C6Mo3TaW2 in P3m1, #156 | GGA-PBE | mean density of states in a window of roughly ±0.4 eV centred on EF 0.289 states/eV per atom